First-principles data

[DFT-r2SCAN] La2Rh3IrSn4 (P-4m2): intraband plasma frequency = 3.92 eV, √⟨v_F²⟩ = 4.52 ×10⁵ m/s, ρλ = 15.3 ×10⁻¹⁶ Ω m², smallest intraband plasma frequency = 2.49 eV, plasma frequency along the direction where it is highest = 4.47 eV, ρλ product along the best axis = 11.9 ×10⁻¹⁶ Ω m²
[DFT-r2SCAN] Cu3Au-type Ir3V: first-neighbor distance r(V–Ir) = 2.69 Å
[r²SCAN+rVV10] trigonal Cl6LiRhTl2 (P-3m1, No. 164): K/μ = 2.92, longitudinal speed of sound = 2.45 km/s, transverse elastic wave velocity vt = 1.19 km/s, average sound velocity = 1.34 km/s, Debye temperature (ΘD) = 138 K, minimal lattice thermal conductivity (k_min) = 0.33 W/(m K)
[DFT-r2SCAN] monoclinic AlGa2Pd8 (C2/m, No. 12): atomic volume = 14.7 Å^3/atom
[r²SCAN+rVV10] NaTl4Cl5 (C2/m): calculated minimum vertical gap between the valence and conduction bands = 2.94 eV, calculated Eg (with SOC) = 2.58 eV
[DFT-r2SCAN] Li3PrBi2 (P-3m1) (remark: metallic, and in good metals electrons carry most of the heat): K/μ = 1.32, longitudinal speed of sound = 3.47 km/s, transverse elastic wave velocity vt = 2.13 km/s, average sound velocity = 2.35 km/s, Debye temperature (ΘD) = 242 K, minimal lattice thermal conductivity (k_min) = 0.52 W/(m K)
[DFT-r2SCAN] monoclinic Cs2O8Pa3 (C2/m, No. 12): saturation magnetic polarisation Js = 0.040 T, P(EF) = 100 %
[DFT-r2SCAN] Mg14GaBi (Amm2): G = 17.7 GPa, E-modulus = 46.6 GPa, Poisson's ratio = 0.31, mass per unit volume = 2.84 g/cm3, bulk modulus under hydrostatic loading = 41.3 GPa, AU = 0.22